(10-11) Ga4SnC4 surface (P63mc); DFT-r2SCAN (remark: may be polar); surface energy 1.5 J/m2
Cu3PSe4 (Pmn21); DFT-r2SCAN; density 5.47 g/cm³; energy above competing phases -18 meV/atom; cohesive energy 3.35 eV/atom
CuAl8 (I4/mmm); DFT-r2SCAN; shear modulus 43 GPa; Young's modulus 113 GPa
PaZr2 (Cmcm); r²SCAN+rVV10; density 9.79 g/cm³; energy above competing phases 43 meV/atom; cohesive energy 6.23 eV/atom; states at Fermi level 1.13 per eV per atom
Ti3S (Cmcm), (023) surface; DFT-r2SCAN; work function 4.0 eV
(110) Cu2ZnGeTeS3 surface (Cm), against: water; band alignment (HSE06, as a correction to r²SCAN+rVV10) (remark: from the mean of two unlike faces); margin for making hydrogen at pH 7 by HSE06 -0.09 eV; margin for making oxygen at pH 7 by HSE06 0.03 eV; limiting margin for splitting neutral water by HSE06 -0.09 eV
AuCu3-type ScIn3 (Pm-3m), (211) surface; DFT-r2SCAN; surface energy 0.8 J/m2
(10-12) Ti4GeC3 MAX phase surface; DFT-r2SCAN; surface energy 2.4 J/m2
Ba24MoTe15O72 (P3m1); r²SCAN with spin-orbit coupling; share of Rashba's pattern in the conduction edge's spins in r2SCAN 0.00 %; valley splitting of the valence edge in r2SCAN 0.000 meV
TmNb2B6 (P6/mmm), (11-21) surface; RPA, on RPBE's structures; adsorption energy of CO in the RPA -1.09 eV
Pd2ZrIn (Fm-3m), (211) surface; DFT-r2SCAN; surface energy 1.6 J/m2
double perovskite Ba2MgUO6; DFT-HSE06; complexity factor of the electrons in HSE06 0.0; least vertical distance from the electrons' band to the next, near its edge, in HSE06 0.68 eV; assured complexity factor of the electrons in HSE06 0.0; assured density-of-states mass of the electrons in HSE06 23.10 mₑ; least vertical distance from the electrons' band to the next, near its edge, in HSE06, up to 5 eV 0.68 eV
Al2CS (Pna21), (320) surface; DFT-r2SCAN (remark: may be polar); surface energy 1.5 J/m2
Hf3Al2N (P4132), neutral vacancy on the N sublattice (V_N); DFT-r2SCAN; change of the net moment by a vacancy -2.65 μB
Y4Pd3Si (Pmm2); r²SCAN+rVV10; computed band gap 0.0 eV
AlSiCN (P3m1); DFT-HSE06; electronic permittivity 5.25; lowest optical vibration at Γ 256 cm⁻¹; highest vibration at Γ, with the longitudinal shift 994 cm⁻¹